First-principles data

| Compound | Symmetry | Case | Method | Substitutional energy [eV] |
|---|---|---|---|---|
| CuZr2Sb3 | P-4m2, #115 | Sn(Sb) (8-fold site), substitution level 1/12 | DFT (LDA) | 0.74 |